DFT-r2SCAN predicts that CaC4Se4 in I41/amd (remark: doubtful) has an electron band mass of 0.64 m₀.
DFT-r2SCAN gives SnZn3SSe3 in P3m1 a mean atomic volume of 24.8 Å3/atom.
DFT-PBEsol gives ordered Sc0.5Al0.5N in R3m (at 6 GPa) a mean atomic volume of 11.9 Å3/atom.
rMS-RPBEl gives TiTaMnPt in F-43m a mean atomic volume of 15.0 Å3/atom.
DFT-PBEsol predicts that ordered Zn0.75Cd0.25O in Pm-3m has a polycrystalline shear wave velocity of 2.863 km/s and a Debye temperature derived from elastic moduli of 435.2 K.
HISS predicts that ordered SrPdMnSi1.5Ge0.5 in C2 (remark: doubtful) has a ΔH_mix relative to SrPdMnGe2 (I-4m2) and SrPdMnSi2 (I-4m2) of -0.727 meV/atom.
PET-OMat-S+D3(BJ) (machine-learned potential) gives P in R-3m a lowest zone-center optical phonon frequency (negative if imaginary) of 64.88 cm^-1.
r2SCAN+D4 gives Rb2Li2ThO4 in C2/m a ΔH_f of -2.49 eV/atom.